Simulation summary

[r2SCAN+rVV10] Ca4InN (calcium indium nitride) in Cmcm: layer thickness between outermost atomic planes = 6.64 Å, layer-to-layer distance in the crystal = 8.90 Å, shortest interlayer contact = 3.49 Å
[HSE06] Ga2SiS in I-42d, sulfur-on-silicon antisite defect (remark: further charges may be stable): (+2/0) thermodynamic transition level above the valence band edge = 1.50 eV, (+2/0) thermodynamic transition level below the conduction band edge = 0.61 eV